DFT results

amorphous Ga-Zn-O with Ga:Zn = 5:1, Ga atom (bonded to 5 O at 1.86 to 2.11 Å), defect-free, quenched sample 5
functional: r²SCAN
remark: such values missed their lab check; a learned potential made the glass
⁷¹Ga C_Q: -16.8 MHz
asymmetry η_Q of the quadrupole coupling tensor: 0.71

amorphous InGaZnO4 (cooled at 270 K/ps), Ga atom (with a share of the trapped electrons; neighbours O at 1.85 and 1.87 Å; H at 1.68 Å; nearest metal In at 2.62 Å; 1.59 Å from the defect) at an O vacancy with one H 2.7 Å away (charge -1; as H on metal; the missing O was bonded to 1 In, 1 Ga and 1 Zn; the metals nearest to the vacant site are In at 1.3 Å, Ga at 1.6 Å, Zn at 2.7 Å, In at 3.1 Å and Ga at 3.4 Å)
functional: r²SCAN
remark: such values missed their lab check; a learned potential made the glass; metals trap two of the electrons, and in HSE06 such forms are almost never as stable as charge +1
⁷¹Ga C_Q: 16.6 MHz
asymmetry η_Q of the quadrupole coupling tensor: 0.87

amorphous Ga-Zn-O with Ga:Zn = 1:1, Ga atom (bonded to 4 O; 3.78 Å from the defect) at an O vacancy holding two H (charge 0; as two H on metals; the missing O was bonded to 2 Ga and 1 Zn; nearest metals Ga at 1.8 Å, Ga at 2.1 Å, Zn at 2.1 Å, Ga at 3.5 Å and Zn at 3.7 Å)
functional: r²SCAN
remark: such values missed their lab check; a learned potential made the glass
⁷¹Ga C_Q: -20.6 MHz
asymmetry η_Q of the quadrupole coupling tensor: 0.72

amorphous Ga₂O₃, Ga atom (bonded to 5 O; 3.32 Å from the defect) at an O vacancy (charge +2; the missing O was bonded to 3 Ga; nearest metals Ga at 1.6 Å, Ga at 2.1 Å, Ga at 2.2 Å, Ga at 3.1 Å and Ga at 3.3 Å)
functional: r²SCAN
remark: such values missed their lab check; a learned potential made the glass; includes a lasting rearrangement of the glass
⁷¹Ga C_Q: 26.7 MHz
asymmetry η_Q of the quadrupole coupling tensor: 0.49

amorphous indium gallium zinc oxide with an atomic ratio of In:Ga:Zn = 2:3:1, Ga atom (bonded to 4 O; 2.42 Å from the defect) at an O vacancy holding two H (charge 0; as two H on metals; the missing O was bonded to 1 In and 2 Ga; nearest metals Ga at 1.8 Å, In at 2.2 Å, Ga at 2.4 Å, Ga at 3.4 Å and Ga at 3.8 Å)
functional: HSE06 on r2SCAN geometries
remark: such values missed their lab check; a learned potential made the glass
⁷¹Ga C_Q: 28.8 MHz

amorphous In-Ga-O with In:Ga = 1:2, Ga atom (bonded to 6 O at 1.93 to 2.12 Å), defect-free, quenched sample 3
functional: HSE06 on r2SCAN geometries
remark: such values missed their lab check; a learned potential made the glass
⁷¹Ga C_Q: -13.4 MHz

amorphous Ga-Zn oxide (Ga:Zn = 1:2), Ga atom (bonded to 6 O at 1.90 to 2.30 Å), defect-free, quenched sample 5
functional: HSE06 on r2SCAN geometries
remark: such values missed their lab check; a learned potential made the glass
⁷¹Ga C_Q: -17.4 MHz

amorphous In-Ga oxide (In:Ga = 1:5), Ga atom (bonded to 4 O; 3.86 Å from the defect) at interstitial H (charge -1; as a hydroxyl; nearest metals Ga at 2.2 Å, Ga at 2.3 Å, In at 2.7 Å, Ga at 3.3 Å and Ga at 3.6 Å)
functional: HSE06 on r2SCAN geometries
remark: such values missed their lab check; a learned potential made the glass; the structure isn't a minimum in HSE06; it may ionize in a larger cell; metals trap two of the electrons, and in HSE06 such forms are almost never as stable as charge +1
⁷¹Ga C_Q: 14.7 MHz